BiPdSe (space group P3m1) by DFT-r2SCAN -> imaginary part of the interband dielectric function at 3 eV 12, imaginary part of the interband dielectric function at 5 eV 3.4
Na4AgAt5 (space group R-3m) by r2SCAN+rVV10 -> ab-plane hole mass 1.3 m₀